Calculated properties

- ZrCo2Si2 [I4/mmm, no. 139]: r2SCAN percent expansion of the a axis for 1% volume expansion 0.34, percent change in lattice parameter c per 1% change in volume 0.32
- Pd2B [Pnnm, no. 58]: r2SCAN percent expansion of the a axis for 1% volume expansion 0.41, percentage b-axis strain at 1% volumetric strain 0.22, percent change in lattice parameter c per 1% change in volume 0.37
- Ba2Cu2TeSF2 [P4mm, no. 99]: r2SCAN percent expansion of the a axis for 1% volume expansion 0.28, percent change in lattice parameter c per 1% change in volume 0.43
- scheelite LuNbO4 [I41/a]: r2SCAN percent expansion of the a axis for 1% volume expansion 0.27, percent change in lattice parameter c per 1% change in volume 0.46
- RhGa3 [P42/mnm, no. 136]: r2SCAN percent expansion of the a axis for 1% volume expansion 0.19, percent change in lattice parameter c per 1% change in volume 0.63
- CrB-type ScGa: r2SCAN percent expansion of the a axis for 1% volume expansion 0.40, percentage b-axis strain at 1% volumetric strain 0.29, percent change in lattice parameter c per 1% change in volume 0.31
- Hf2Ru3Sb2 [R3m, no. 160]: r2SCAN percent expansion of the a axis for 1% volume expansion 0.32, percent change in lattice parameter c per 1% change in volume 0.36
- Nb2GaC MAX phase: r2SCAN percent expansion of the a axis for 1% volume expansion 0.35, percent change in lattice parameter c per 1% change in volume 0.30
- YAgHfS4 [Imma, no. 74]: r2SCAN percent expansion of the a axis for 1% volume expansion 0.34, percentage b-axis strain at 1% volumetric strain 0.32, percent change in lattice parameter c per 1% change in volume 0.34
- InV3O9 [C2/c, no. 15]: r2SCAN percent expansion of the a axis for 1% volume expansion 0.44, percentage b-axis strain at 1% volumetric strain 0.13, percent change in lattice parameter c per 1% change in volume 0.47
- ScTaO4 [Pnc2, no. 30]: r2SCAN percent expansion of the a axis for 1% volume expansion 0.36, percentage b-axis strain at 1% volumetric strain 0.21, percent change in lattice parameter c per 1% change in volume 0.43
- AlB2-type ZrB2: r2SCAN percent expansion of the a axis for 1% volume expansion 0.31, percent change in lattice parameter c per 1% change in volume 0.38